Simulation summary

Co2Si (Fm-3m) by SCAN → enthalpy of formation -0.10 eV atom⁻¹ [measured: Co2Si (Pnma): formation enthalpy = -27.6 kcal/mol, or -0.399 eV/atom (298 K, listed as formation energy)]
Hf3TeSe (Cmcm, No. 63) by DFT-LDA (remark: doubtful: it includes the strain energy of another functional's geometry) → enthalpy of formation -0.80 eV atom⁻¹
AlHf4PC2 (P-6m2, No. 187) by r²SCAN+SOC → enthalpy of formation -1.01 eV atom⁻¹
In3SeS (P2/m, No. 10) by optB88-vdW → enthalpy of formation -0.47 eV atom⁻¹
Ir3VY2 (R-3m, No. 166) by HSE06 hybrid DFT → enthalpy of formation -0.93 eV atom⁻¹
CdK2GeSe4 (I-42m, No. 121) by GGA-PBEsol → enthalpy of formation -0.79 eV atom⁻¹
Sn4Co2Mn (R-3m, No. 166) by HSE06 hybrid DFT → enthalpy of formation 0.52 eV atom⁻¹
Al3In3As4Sb2 (Cm, No. 8) by WC (remark: doubtful: it includes the strain energy of another functional's geometry) → enthalpy of formation -0.21 eV atom⁻¹
Li8PoTe3 (Pm-3m, No. 221) by HSE06 hybrid DFT → enthalpy of formation -1.13 eV atom⁻¹
AlZn2Ag4 (I4/mmm, No. 139) by vdW-DF-cx → enthalpy of formation 0.05 eV atom⁻¹
MgBa5 (P-62m, No. 189) by DFT-LDA (remark: doubtful: it includes the strain energy of another functional's geometry) → enthalpy of formation 0.03 eV atom⁻¹
Al2AgCuSe2Te2 (P1, No. 1) by r2SCAN meta-GGA → enthalpy of formation -0.57 eV atom⁻¹